With ωB97M-V//PBE0-D3(BJ), we obtain for the gas-phase reaction HfEt(OMe)3 → HfH(OMe)3 + C2H4 (remark: not checked against measurements) a single-step enthalpy barrier at 298 K of 149.0 kJ/mol, a Gibbs activation energy of the one-step reaction at 298 K and 1 bar of 152 kJ/mol, a Gibbs activation energy of the one-step reaction at 500 K and 1 bar of 154 kJ/mol and a Gibbs activation energy of the one-step reaction at 700 K and 1 bar of 155 kJ/mol.